DFT results

formula  symmetry  system  functional  remark  result
gas-phase reaction Al(CH3)BrCl → Al(CH3)Br + Cl  -  -  a collision-limit estimate on ωB97M-V//PBE0-D3(BJ) with Lindemann falloff  not checked against measurements  log10 of an upper bound on the rate constant in s⁻¹ (300 °C, in 100 Pa of N2) -29.0
8-formula-unit SrTiO3 perovskite supercell with 7 Hf substituted for Ti  -  single stress-free SQS cell, P-1  DFT-PBEsol  not checked against measurements  lowest zone-center optical phonon (40-atom cell, no LO-TO splitting) 67 cm-1; highest zone-center optical phonon (40-atom cell, no LO-TO splitting) 820 cm-1
amorphous HfO2 with 6.7 OH/nm²  -  reaction [C6H6N]* + Hf(MeCp)2Me2 → Me* + [C6H6N]Hf(MeCp)2Me (Hf(MeCp)2Me2 = dimethylbis(methylcyclopentadienyl)hafnium) at a full inhibitor layer of aniline (bound by aniline + OH* → C6H6N* + H2O; 4.2 per nm²), lateral cell area: 1.19 nm²  HSE06-D3(BJ)//r2SCAN+rVV10  not checked against measurements; a higher saddle may lie on the way; crowded by its periodic images; from a constrained structure, not a true saddle; one patch of a glass that a learned potential made  activation barrier (from the adsorbed state) 2.28 eV
W  Im-3m  N–vacancy complex, exposed to NH3 and H2 at 1 bar each, equilibrium vacancy population, compound formation suppressed  r2SCAN+rVV10 on rescaled r2SCAN geometries  not checked against measurements  log10 of the solubility in N atoms per host atom (100 °C) -39.6; log10 of the solubility in N atoms per host atom (400 °C) -21.1; log10 of the solubility in N atoms per host atom (800 °C) -12.3
clean Pt(111)  -  one impact of a neutral 4 eV Xe atom, projectile launched 45° from the normal, aimed to miss one top-layer platinum atom by 0.88 Å and another by 1.29 Å, 0 K substrate, depths taken from the highest host atom, negative above it  r2SCAN molecular dynamics  one trajectory, not a mean  kinetic energy of the slab (at 149.2 fs) 0.46 eV; kinetic energy of the slab (at 179.2 fs) 1.02 eV; kinetic energy of the slab (at 215.2 fs) 0.66 eV; kinetic energy of the slab (at 251.2 fs) 0.60 eV; kinetic energy of the slab (at 323.2 fs) 0.85 eV; kinetic energy of the slab (at 359.2 fs) 1.02 eV
F⁻-induced Si–C bond scission in SiF3–CH3 (low-k SiCOH cluster model) in aqueous solution  -  no further explicit waters, etchant at 1 mol/L, associative path  B3LYP-D4/C-PCM  this method missed its lab check; rough, as its top isn't a saddle; B3LYP-D4 and ωB97M-V disagree, so the saddle may be misplaced; with so few waters the separated reactants lie too high, so the etchant seems too reactive  Gibbs energy rise at 25 °C (between the two points that set ωB97M-V's barrier) 294.6 kJ/mol
elementary step CH2CC* → CHCC* + H* on the Si-terminated (011) surface of PtSi (axes b < a < c)  -  -  harmonic transition-state theory on optB88-vdW//rev-vdW-DF2  the same calculation in rev-vdW-DF2 missed its lab check on barriers; the barrier may be too low, as DFT didn't follow the whole path  log10 of the forward rate constant in s⁻¹ (200 °C) -4.3; log10 of the forward rate constant in s⁻¹ (300 °C) -1.3; log10 of the forward rate constant in s⁻¹ (400 °C) 0.8; log10 of the backward rate constant in s⁻¹ (300 °C, per site at unit coverages) 3.9
Hf(NH3)F4 adsorbed on HfN(100) exposing both Hf and N atoms  -  -  rev-vdW-DF2  the program warned about an electronic state  shortest bond from adsorbate Hf to surface N 2.07 Å; shortest bond from adsorbate Hf to surface Hf 3.18 Å; shortest bond from adsorbate F to surface Hf 2.28 Å; Hf-F bond length within the adsorbate 2.07 Å; Hf-N bond length within the adsorbate 2.40 Å; N-H bond length within the adsorbate 1.02 Å